DFT results

| Formula | Case | Functional | Remark | Result |
|---|---|---|---|---|
| OH-terminated α-Al2O3(0001) with terminal and bridging OH densities of 5.1 and 5.1 nm⁻², respectively | C atom (bonded to 2 C and N) of intact adsorbed aniline, coverage 0.73 per nm² | r2SCAN ΔSCF on r2SCAN+rVV10 geometries | not checked against measurements; at best metastable, as a reacted form is lower; a bond of the surface opens | C 1s CLS (ref. C bonded to N and 2 C in gaseous aniline) 0.91 eV; initial-state part of the C 1s shift (relative to C bonded to N and 2 C in gaseous aniline) 1.91 eV; final-state (screening) part of the C 1s shift (relative to C bonded to N and 2 C in gaseous aniline) -1.00 eV |
| clean monoclinic HfO2(-111) surface | C atom (in C3H5O2; bonded to 3 H and C) of reacted EtCOOH (split into C3H5O2 (on Hf) and H (on O)), coverage 0.76 per nm² | PBEsol ΔSCF on r2SCAN+rVV10 geometries | not checked against measurements; other products may be lower | ΔBE(C 1s) relative to the C bonded to 3 H and C in gaseous propanoic acid -0.79 eV |
| amorphous SiO2 with 4.1 OH per nm² | C atom (in C7H8OSi; bonded to H and 2 C; one of 5 alike) of the adsorbed product of the step O-H* + O-SiPh(OMe)2* → (O)2SiPh(OMe)* + MeOH (earlier: SiPh(OMe)3 binds at O-H and loses OMe as MeOH), coverage 0.69 per nm² | PBEsol ΔSCF on r2SCAN+rVV10 geometries | not checked against measurements; one small patch, and a learned potential made the glass; the surface is metastable, as it has a lower form; the product may have lower forms | core-level C 1s binding-energy shift (relative to C bonded to H and 2 C in gaseous SiPh(OMe)3, a mean over 2 such atoms) 0.16 eV |
| bare β-Si3N4(0001) | C atom (bonded to 2 H and C, and to N of the surface) of intact adsorbed C2H4, coverage 0.67 per nm² | r2SCAN ΔSCF on r2SCAN+rVV10 geometries | not checked against measurements; the surface is metastable, as it has a lower form | C 1s XPS chemical shift referenced to the C atom bonded to C and 2 H in the free C2H4 molecule 0.60 eV; C 1s BE shift due to initial-state effects (ref. C bound to 2 H and C in C2H4 vapour) 2.16 eV; core-hole screening contribution to the C 1s binding energy shift with respect to C bound to 2 H and another C in gaseous C2H4 -1.56 eV |
| Ru(0001) slab with H adatoms in threefold fcc sites at full monolayer coverage | C atom (bonded to 2 H, O and C; one of 3 alike) of intact adsorbed (3-aminopropyl)triethoxysilane, coverage 0.63 per nm² | PBEsol ΔSCF on r2SCAN+rVV10 geometries | not checked against measurements; at best metastable, as a reacted form is lower | core-level C 1s binding-energy shift (relative to C bonded to 2 H, O and C in gaseous APTES, after adding the adsorbate-free surface's work function) -0.55 eV |
| clean Si(100)-p(2×2) surface with asymmetric dimers | C atom (bonded to 2 H, N and C; one of 4 alike) of intact adsorbed SiH2(NEt2)2, coverage 0.42 per nm² | r2SCAN ΔSCF on r2SCAN+rVV10 geometries | not checked against measurements; partly dissociated, with a bond stretched by over 18%; at best metastable, as a reacted form is lower | C 1s core-electron binding-energy shift referenced to the C with 2 H, N and C neighbours in gas-phase bis(diethylamino)silane -0.57 eV; initial-state part of the C 1s shift (relative to C bonded to 2 H, N and C in gaseous SiH2(NEt2)2) 1.32 eV; final-state (screening) part of the C 1s shift (relative to C bonded to 2 H, N and C in gaseous SiH2(NEt2)2) -1.89 eV |